r2SCAN predicts that the B_Ni–Ni_B double antisite in Ni2B (dinickel boride) [#140] (charge: 0) (remark: ends as another defect, in which an exchanged atom lies far from the site that it was given) has a close anti-site pair energy of 2.59 eV.